DFT results

PET-OMat-S (machine-learned potential) gives CaSrGe in No. 216 (remark: without LO-TO splitting) a highest optical phonon frequency at Γ of 152 1/cm.
SevenNet-l3i5 (machine-learned potential) predicts that hafnium diphosphide in No. 129 (remark: without LO-TO splitting) has a highest optical phonon frequency at Γ of 331 1/cm.